Simulation summary

We ran ωB97M-V//r2SCAN+rVV10 on the reaction [C4H9S]* + ZrCp(NMe2)3 → NMe2* + [C4H9S]Zr(C5H5)(NMe2)2 (ZrCp(NMe2)3 = (cyclopentadienyl)tris(dimethylamido)zirconium) at a full inhibitor layer of butanethiol (bound by BuSH + OH* → C4H9S* + H2O; 3.3 per nm²), less one molecule per cell, on amorphous HfO2 with 6.7 OH per nm² (1.19 nm² cell) (remark: not checked against measurements; one patch of a glass that a learned potential made) and found that its overall energy change of reaction from isolated reactants to isolated products is 1.31 eV.